Simulation summary

formula; symmetry; system; theory; density of electronic states g(E) within roughly 0.2 eV on either side of the Fermi level [states/eV per atom]
Ga₂NiY; Cmcm; (001) slab, 6.6 Å film; SOGGA; 0.854